Task: estimate the r²SCAN result for gallium nitride (GaN) (space group P63mc) (WZ, (0001)[1-100] shear loading, other σ_ij = 0).
Answer: strain perpendicular to the slip plane at a shear strain of 35.9% 0.9 % and strain perpendicular to the slip plane at a shear strain of 36.8% 1.0 %

Task: estimate the r²SCAN result for InP (space group F-43m) (in shear on (111) along [11-2], other stresses relaxed).
Answer: strain perpendicular to the slip plane at a shear strain of 21% -0.4 %, strain perpendicular to the slip plane at a shear strain of 24.5% -0.6 %, strain perpendicular to the slip plane at a shear strain of 28% -0.9 %, strain perpendicular to the slip plane at a shear strain of 31.5% -1.3 %, strain perpendicular to the slip plane at a shear strain of 35% -1.7 % and strain perpendicular to the slip plane at a shear strain of 38.5% -2.1 %

Q: What does PBEsol give for Fe (space group Im-3m) (in shear on (112) along [-1-11], other stresses relaxed)?
A: The strain perpendicular to the slip plane at a shear strain of 1.4% is 0.2 %, the strain perpendicular to the slip plane at a shear strain of 3.5% is 0.5 %, the strain perpendicular to the slip plane at a shear strain of 7% is 1.1 %, the strain perpendicular to the slip plane at a shear strain of 10.5% is 1.7 %, the strain perpendicular to the slip plane at a shear strain of 14% is 2.5 % and the strain perpendicular to the slip plane at a shear strain of 17.5% is 3.2 %.

Task: estimate the r²SCAN result for an ordered alloy with Ga on 1 of 16 Si sites in Si (space group Fd-3m) (neutral Si15Ga cell of symmetry F-43m, in shear on (111) along [11-2], other stresses relaxed).
Answer: strain perpendicular to the slip plane at a shear strain of 42% -1.9 % and strain perpendicular to the slip plane at a shear strain of 45.5% -2.6 %